Formula  Symmetry  Method  Remark  Result  lab value
PbBiCuFe2S6  Cm  DFT-r2SCAN  -  largest local moment 3.44 μB; magnetization 0.00 T; energy change from FM to the most stable non-FM ordering -389 meV per magnetic atom  -
Ti-Co-Ga compound TiCoGa  P-62m  DFT-PBE  -  largest local moment 0.28 μB; magnetization 0.02 T; unsigned degree of spin polarisation at E_F 37 %; energy change from FM to the most stable non-FM ordering 1 meV per magnetic atom  -
Fe2Co  P-3m1  DFT-r2SCAN  -  largest local moment 2.84 μB; magnetization 2.48 T; unsigned degree of spin polarisation at E_F 26 %; energy change from FM to the most stable non-FM ordering 270 meV per magnetic atom  Fe2Co (phase not stated): saturation magnetisation = 2.43 T (298 K, saturation induction, approximate composition)
manganese palladium oxide Mn4Pd9O26  C2/m  r2SCAN+U  -  largest local moment 2.58 μB; magnetization 0.00 T; energy change from FM to the most stable non-FM ordering -8 meV per magnetic atom  -
cobalt oxide CoO2  Ima2  r2SCAN+U  -  largest local moment 2.80 μB; magnetization 0.00 T; energy change from FM to the most stable non-FM ordering -688 meV per magnetic atom  -
La-Eu-Co-Al compound LaEuCoAl6  F-43m  DFT-PBE  -  largest local moment 6.64 μB; magnetization 0.00 T; unsigned degree of spin polarisation at E_F 0.0 %; energy change from FM to the most stable non-FM ordering -11 meV per magnetic atom  -
AgPbCuMn2Te4  Fmm2  DFT-r2SCAN  -  largest local moment 4.28 μB; magnetization 0.00 T; energy change from FM to the most stable non-FM ordering -71.8 meV per magnetic atom  -
rubidium beryllium manganese sulfide Rb2Be2MnS4  C2/c  DFT-r2SCAN  -  largest local moment 3.94 μB; magnetization 0.00 T; energy change from FM to the most stable non-FM ordering -313 meV per magnetic atom  -
copper manganese fluoride CuMnF4  P2_1/c  r2SCAN+U  -  largest local moment 4.23 μB; magnetization 0.69 T  -
beryllium manganese oxide Be2MnO3  Pbca  r2SCAN+U+rVV10  the magnetic order is undecided  largest local moment 4.10 μB; magnetization 0.00 T; energy change from FM to the most stable non-FM ordering -8.3 meV per magnetic atom  -
barium molybdenum fluoride BaMoF5  C2/c  DFT-PBEsol  -  largest local moment 1.58 μB; magnetization 0.00 T; energy change from FM to the most stable non-FM ordering -26 meV per magnetic atom  -
lithium manganese fluoride Li2MnF4  Aea2  r2SCAN+U  -  largest local moment 4.23 μB; magnetization 0.00 T; energy change from FM to the most stable non-FM ordering -14 meV per magnetic atom  -
tantalum vanadium cobalt boride TaVCoB5  Cmcm  DFT-r2SCAN  the magnetic order is undecided  largest local moment 0.50 μB; magnetization 0.00 T; unsigned degree of spin polarisation at E_F 0.0 %; energy change from FM to the most stable non-FM ordering -3 meV per magnetic atom  -
cesium chromium tin sulfide CsCrSnS4  Pm  r2SCAN+rVV10  -  largest local moment 2.77 μB; magnetization 0.00 T; energy change from FM to the most stable non-FM ordering -22 meV per magnetic atom  -
Mn-Pd-Sn compound Mn4Pd5Sn4  P-43m  DFT-r2SCAN  -  largest local moment 4.13 μB; magnetization 0.79 T; unsigned degree of spin polarisation at E_F 19 %; energy change from FM to the most stable non-FM ordering 5 meV per magnetic atom  -
Sc-Fe-Co compound Sc2FeCo3  R-3m  DFT-PBE  -  largest local moment 2.17 μB; magnetization 0.63 T; unsigned degree of spin polarisation at E_F 44 %; energy change from FM to the most stable non-FM ordering 30 meV per magnetic atom  -